Computed values

At the r²SCAN level, SrSn2Ge2 (P-3m1, #164) shows a plasma energy ħω_p of 3.75 eV, an rms Fermi velocity ⟨v_F²⟩^(1/2) of 8.22 ×10⁵ m/s, a ρ0λ product of 30.8 ×10⁻¹⁶ Ω m², a lowest Drude plasma frequency of 1.43 eV, a maximum Drude plasma frequency of 4.49 eV and a ρλ along the most favorable axis of 22.3 ×10⁻¹⁶ Ω m².

At the r²SCAN+U level, CaNiRhO4 (C2/c, #15) shows a plasma energy ħω_p of 0.49 eV, an rms Fermi velocity ⟨v_F²⟩^(1/2) of 0.93 ×10⁵ m/s, a ρ0λ product of 215 ×10⁻¹⁶ Ω m², a lowest Drude plasma frequency of 0.37 eV, a maximum Drude plasma frequency of 0.60 eV and a ρλ along the most favorable axis of 173 ×10⁻¹⁶ Ω m².

At the r²SCAN level, YOsGeSi (P21/m, #11) shows a plasma energy ħω_p of 3.62 eV, an rms Fermi velocity ⟨v_F²⟩^(1/2) of 5.43 ×10⁵ m/s, a ρ0λ product of 23.0 ×10⁻¹⁶ Ω m², a lowest Drude plasma frequency of 2.51 eV, a maximum Drude plasma frequency of 4.17 eV and a ρλ along the most favorable axis of 18.4 ×10⁻¹⁶ Ω m².

According to r²SCAN, Sc6AuZn3 (P21/m, #11) has a plasma energy ħω_p of 1.52 eV, an rms Fermi velocity ⟨v_F²⟩^(1/2) of 1.72 ×10⁵ m/s, a ρ0λ product of 39.4 ×10⁻¹⁶ Ω m², a lowest Drude plasma frequency of 1.42 eV, a maximum Drude plasma frequency of 1.69 eV and a ρλ along the most favorable axis of 34.5 ×10⁻¹⁶ Ω m².

According to r²SCAN, YPtAu (Cmcm, #63) has a plasma energy ħω_p of 4.54 eV, an rms Fermi velocity ⟨v_F²⟩^(1/2) of 5.81 ×10⁵ m/s, a ρ0λ product of 14.8 ×10⁻¹⁶ Ω m², a lowest Drude plasma frequency of 4.28 eV, a maximum Drude plasma frequency of 4.73 eV and a ρλ along the most favorable axis of 13.5 ×10⁻¹⁶ Ω m².

According to r²SCAN, La8RhIr3Au4 (R-3m, #166) has a plasma energy ħω_p of 3.17 eV, an rms Fermi velocity ⟨v_F²⟩^(1/2) of 5.04 ×10⁵ m/s, a ρ0λ product of 27.0 ×10⁻¹⁶ Ω m², a lowest Drude plasma frequency of 3.03 eV, a maximum Drude plasma frequency of 3.43 eV and a ρλ along the most favorable axis of 22.4 ×10⁻¹⁶ Ω m².

According to r²SCAN, Y4AsS2 (C2/m, #12) has a plasma energy ħω_p of 2.27 eV, an rms Fermi velocity ⟨v_F²⟩^(1/2) of 3.31 ×10⁵ m/s, a ρ0λ product of 33.5 ×10⁻¹⁶ Ω m², a lowest Drude plasma frequency of 2.11 eV, a maximum Drude plasma frequency of 2.38 eV and a ρλ along the most favorable axis of 29.0 ×10⁻¹⁶ Ω m².

At the r²SCAN level, TiPt7 (I4/mmm) shows a plasma energy ħω_p of 4.05 eV, an rms Fermi velocity ⟨v_F²⟩^(1/2) of 3.35 ×10⁵ m/s, a ρ0λ product of 12.0 ×10⁻¹⁶ Ω m², a lowest Drude plasma frequency of 2.76 eV, a maximum Drude plasma frequency of 4.55 eV and a ρλ along the most favorable axis of 9.81 ×10⁻¹⁶ Ω m².

According to r²SCAN, SnGeP2 (Ima2, #46) has a plasma energy ħω_p of 6.94 eV, an rms Fermi velocity ⟨v_F²⟩^(1/2) of 12.6 ×10⁵ m/s, a ρ0λ product of 13.5 ×10⁻¹⁶ Ω m², a lowest Drude plasma frequency of 2.62 eV, a maximum Drude plasma frequency of 8.37 eV and a ρλ along the most favorable axis of 9.28 ×10⁻¹⁶ Ω m².

According to r²SCAN, BaRhAl6 (P4/mmm, #123) has a plasma energy ħω_p of 4.73 eV, an rms Fermi velocity ⟨v_F²⟩^(1/2) of 6.95 ×10⁵ m/s, a ρ0λ product of 16.0 ×10⁻¹⁶ Ω m², a lowest Drude plasma frequency of 3.30 eV, a maximum Drude plasma frequency of 5.30 eV and a ρλ along the most favorable axis of 12.9 ×10⁻¹⁶ Ω m².

At the r²SCAN+rVV10 level, Ba2BiTe4 (C2/m, #12) shows a plasma energy ħω_p of 3.39 eV, an rms Fermi velocity ⟨v_F²⟩^(1/2) of 6.99 ×10⁵ m/s, a ρ0λ product of 35.0 ×10⁻¹⁶ Ω m², a lowest Drude plasma frequency of 0.72 eV, a maximum Drude plasma frequency of 4.24 eV and a ρλ along the most favorable axis of 22.3 ×10⁻¹⁶ Ω m².

At the r²SCAN level, TiV4Fe (C2/m, #12) shows a plasma energy ħω_p of 3.25 eV, an rms Fermi velocity ⟨v_F²⟩^(1/2) of 2.81 ×10⁵ m/s, a ρ0λ product of 14.4 ×10⁻¹⁶ Ω m², a lowest Drude plasma frequency of 3.18 eV, a maximum Drude plasma frequency of 3.34 eV and a ρλ along the most favorable axis of 13.5 ×10⁻¹⁶ Ω m².

According to r²SCAN, Au4Zn3In (Pmma, #51) has a plasma energy ħω_p of 7.84 eV, an rms Fermi velocity ⟨v_F²⟩^(1/2) of 13.3 ×10⁵ m/s, a ρ0λ product of 11.0 ×10⁻¹⁶ Ω m², a lowest Drude plasma frequency of 7.58 eV, a maximum Drude plasma frequency of 8.03 eV and a ρλ along the most favorable axis of 10.6 ×10⁻¹⁶ Ω m².

According to r²SCAN, TiGaAl (Cmcm, #63) has a plasma energy ħω_p of 3.82 eV, an rms Fermi velocity ⟨v_F²⟩^(1/2) of 4.02 ×10⁵ m/s, a ρ0λ product of 14.6 ×10⁻¹⁶ Ω m², a lowest Drude plasma frequency of 3.05 eV, a maximum Drude plasma frequency of 4.79 eV and a ρλ along the most favorable axis of 8.68 ×10⁻¹⁶ Ω m².

At the r²SCAN level, Hf4SiC2P (P-6m2, #187) shows a plasma energy ħω_p of 3.39 eV, an rms Fermi velocity ⟨v_F²⟩^(1/2) of 4.55 ×10⁵ m/s, a ρ0λ product of 20.9 ×10⁻¹⁶ Ω m², a lowest Drude plasma frequency of 1.99 eV, a maximum Drude plasma frequency of 3.91 eV and a ρλ along the most favorable axis of 16.4 ×10⁻¹⁶ Ω m².

At the r²SCAN+rVV10 level, GdYZr2Sb2 (I4mm, #107) shows a plasma energy ħω_p of 2.82 eV, an rms Fermi velocity ⟨v_F²⟩^(1/2) of 3.54 ×10⁵ m/s, a ρ0λ product of 23.7 ×10⁻¹⁶ Ω m², a lowest Drude plasma frequency of 1.36 eV, a maximum Drude plasma frequency of 3.32 eV and a ρλ along the most favorable axis of 17.3 ×10⁻¹⁶ Ω m².

According to r²SCAN, Y3S4 (Cmmm, #65) has a plasma energy ħω_p of 3.71 eV, an rms Fermi velocity ⟨v_F²⟩^(1/2) of 7.44 ×10⁵ m/s, a ρ0λ product of 27.0 ×10⁻¹⁶ Ω m², a lowest Drude plasma frequency of 3.14 eV, a maximum Drude plasma frequency of 4.01 eV and a ρλ along the most favorable axis of 24.2 ×10⁻¹⁶ Ω m².

According to r²SCAN, U2ReSi3 (P63/mmc) has a plasma energy ħω_p of 1.86 eV, an rms Fermi velocity ⟨v_F²⟩^(1/2) of 1.45 ×10⁵ m/s, a ρ0λ product of 23.1 ×10⁻¹⁶ Ω m², a lowest Drude plasma frequency of 1.62 eV, a maximum Drude plasma frequency of 1.96 eV and a ρλ along the most favorable axis of 20.9 ×10⁻¹⁶ Ω m².

According to r²SCAN, MgPt2Au (P4/mmm) has a plasma energy ħω_p of 5.57 eV, an rms Fermi velocity ⟨v_F²⟩^(1/2) of 5.71 ×10⁵ m/s, a ρ0λ product of 10.2 ×10⁻¹⁶ Ω m², a lowest Drude plasma frequency of 5.33 eV, a maximum Drude plasma frequency of 5.69 eV and a ρλ along the most favorable axis of 10.0 ×10⁻¹⁶ Ω m².

According to r²SCAN, Ba2MgIn3 (Fmmm, #69) has a plasma energy ħω_p of 2.04 eV, an rms Fermi velocity ⟨v_F²⟩^(1/2) of 3.89 ×10⁵ m/s, a ρ0λ product of 48.9 ×10⁻¹⁶ Ω m², a lowest Drude plasma frequency of 1.79 eV, a maximum Drude plasma frequency of 2.27 eV and a ρλ along the most favorable axis of 42.6 ×10⁻¹⁶ Ω m².

According to r²SCAN, HfCu8In3 (R3m) has a plasma energy ħω_p of 3.57 eV, an rms Fermi velocity ⟨v_F²⟩^(1/2) of 5.34 ×10⁵ m/s, a ρ0λ product of 24.6 ×10⁻¹⁶ Ω m², a lowest Drude plasma frequency of 3.56 eV, a maximum Drude plasma frequency of 3.58 eV and a ρλ along the most favorable axis of 24.3 ×10⁻¹⁶ Ω m².

At the r²SCAN level, DyNi2B2 (C2/c, #15) shows a plasma energy ħω_p of 3.48 eV, an rms Fermi velocity ⟨v_F²⟩^(1/2) of 3.51 ×10⁵ m/s, a ρ0λ product of 15.6 ×10⁻¹⁶ Ω m², a lowest Drude plasma frequency of 2.66 eV, a maximum Drude plasma frequency of 4.02 eV and a ρλ along the most favorable axis of 12.2 ×10⁻¹⁶ Ω m².

According to r²SCAN, Ti4CSb (C2/c, #15) has a plasma energy ħω_p of 1.92 eV, an rms Fermi velocity ⟨v_F²⟩^(1/2) of 1.82 ×10⁵ m/s, a ρ0λ product of 25.5 ×10⁻¹⁶ Ω m², a lowest Drude plasma frequency of 1.67 eV, a maximum Drude plasma frequency of 2.21 eV and a ρλ along the most favorable axis of 20.1 ×10⁻¹⁶ Ω m².

According to r²SCAN, La6Au2S (P21/c, #14) has a plasma energy ħω_p of 1.37 eV, an rms Fermi velocity ⟨v_F²⟩^(1/2) of 1.57 ×10⁵ m/s, a ρ0λ product of 45.4 ×10⁻¹⁶ Ω m², a lowest Drude plasma frequency of 1.26 eV, a maximum Drude plasma frequency of 1.46 eV and a ρλ along the most favorable axis of 40.1 ×10⁻¹⁶ Ω m².

At the r²SCAN level, Ti5WAl4 (P4/mmm, #123) shows a plasma energy ħω_p of 2.41 eV, an rms Fermi velocity ⟨v_F²⟩^(1/2) of 2.59 ×10⁵ m/s, a ρ0λ product of 24.5 ×10⁻¹⁶ Ω m², a lowest Drude plasma frequency of 0.55 eV, a maximum Drude plasma frequency of 2.92 eV and a ρλ along the most favorable axis of 16.8 ×10⁻¹⁶ Ω m².

At the r²SCAN level, La3Mg2Al (P4/mmm) shows a plasma energy ħω_p of 2.38 eV, an rms Fermi velocity ⟨v_F²⟩^(1/2) of 2.85 ×10⁵ m/s, a ρ0λ product of 28.0 ×10⁻¹⁶ Ω m², a lowest Drude plasma frequency of 2.11 eV, a maximum Drude plasma frequency of 2.51 eV and a ρλ along the most favorable axis of 24.8 ×10⁻¹⁶ Ω m².

According to r²SCAN, CoNi4Zn (P4/mmm) has a plasma energy ħω_p of 4.86 eV, an rms Fermi velocity ⟨v_F²⟩^(1/2) of 3.58 ×10⁵ m/s, a ρ0λ product of 7.96 ×10⁻¹⁶ Ω m², a lowest Drude plasma frequency of 2.89 eV, a maximum Drude plasma frequency of 5.59 eV and a ρλ along the most favorable axis of 5.94 ×10⁻¹⁶ Ω m².

At the r²SCAN level, VCr2C (Cmcm, #63) shows a plasma energy ħω_p of 3.59 eV, an rms Fermi velocity ⟨v_F²⟩^(1/2) of 2.60 ×10⁵ m/s, a ρ0λ product of 10.8 ×10⁻¹⁶ Ω m², a lowest Drude plasma frequency of 2.82 eV, a maximum Drude plasma frequency of 4.45 eV and a ρλ along the most favorable axis of 7.56 ×10⁻¹⁶ Ω m².

At the r²SCAN level, Rh3S8 (R-3, #148) shows a plasma energy ħω_p of 2.13 eV, an rms Fermi velocity ⟨v_F²⟩^(1/2) of 2.63 ×10⁵ m/s, a ρ0λ product of 32.4 ×10⁻¹⁶ Ω m², a lowest Drude plasma frequency of 1.27 eV, a maximum Drude plasma frequency of 2.45 eV and a ρλ along the most favorable axis of 25.5 ×10⁻¹⁶ Ω m².

According to r²SCAN, Sc3Cu2In (P4/mmm, #123) has a plasma energy ħω_p of 4.45 eV, an rms Fermi velocity ⟨v_F²⟩^(1/2) of 4.69 ×10⁵ m/s, a ρ0λ product of 11.9 ×10⁻¹⁶ Ω m², a lowest Drude plasma frequency of 4.08 eV, a maximum Drude plasma frequency of 4.63 eV and a ρλ along the most favorable axis of 11.2 ×10⁻¹⁶ Ω m².

According to r²SCAN+rVV10, CsAgPaTe4 (P21/m, #11) has a plasma energy ħω_p of 1.88 eV, an rms Fermi velocity ⟨v_F²⟩^(1/2) of 5.00 ×10⁵ m/s, a ρ0λ product of 72.8 ×10⁻¹⁶ Ω m², a lowest Drude plasma frequency of 0.04 eV, a maximum Drude plasma frequency of 3.25 eV and a ρλ along the most favorable axis of 24.4 ×10⁻¹⁶ Ω m².

According to r²SCAN+rVV10, La3Te2S2 (C2/m, #12) has a plasma energy ħω_p of 2.13 eV, an rms Fermi velocity ⟨v_F²⟩^(1/2) of 3.74 ×10⁵ m/s, a ρ0λ product of 42.4 ×10⁻¹⁶ Ω m², a lowest Drude plasma frequency of 1.60 eV, a maximum Drude plasma frequency of 2.59 eV and a ρλ along the most favorable axis of 30.3 ×10⁻¹⁶ Ω m².